{"compound": "α-Al2O3", "space_group": "R-3c", "system": "interstitial Ni, charge +3, spin 1/2, about Ci symmetry, nucleus: O with 4 Al at 1.89 to 2.09 Å and 1 Ni at 1.98 Å, 1.98 Å from the atom with the most spin, mean of 2 alike", "method": "PBEsol on HSE06 geometries", "Fermi contact hyperfine coupling a_iso of ¹⁷O [MHz]": -44.5, "anisotropic ¹⁷O hyperfine coupling constant b (A∥ = a + 2b) [MHz]": -22.5, "¹⁷O quadrupole coupling constant [MHz]": 2.41, "N↑ − N↓ in the atom's Voronoi cell [electrons]": 0.130}
{"compound": "baddeleyite-type hafnium oxide", "system": "Sr incorporated on the Hf sublattice neighboring Sn incorporated on the Hf sublattice (Sr_Hf–Sn_Hf), charge -1, spin 1/2, about C1 symmetry, nucleus: O with 1 Sn at 1.99 Å, 1 Hf at 2.08 Å, 1 O at 2.12 Å and 1 Sr at 2.44 Å, 2.12 Å from the atom with the most spin", "method": "PBEsol on HSE06 geometries", "remark": "this charge is never the stable one", "Fermi contact hyperfine coupling a_iso of ¹⁷O [MHz]": -38.9, "anisotropic ¹⁷O hyperfine coupling constant b (A∥ = a + 2b) [MHz]": -65.5, "¹⁷O quadrupole coupling constant [MHz]": 6.10, "N↑ − N↓ in the atom's Voronoi cell [electrons]": 0.416}
{"compound": "m-zirconia", "system": "O vacancy defect neighboring Ga incorporated on the Zr sublattice (Vac_O–Ga_Zr), charge -2, spin 1/2, on the O site with 3 Zr at a mean 2.09 Å, about C1 symmetry, nucleus: O with 4 Zr at 2.15 to 2.27 Å, 3.98 Å from the atom with the most spin", "method": "r2SCAN on HSE06 geometries", "remark": "in a test radical the isotropic part was over 25% off the all-electron value", "Fermi contact hyperfine coupling a_iso of ¹⁷O [MHz]": -3.81, "anisotropic ¹⁷O hyperfine coupling constant b (A∥ = a + 2b) [MHz]": -2.66}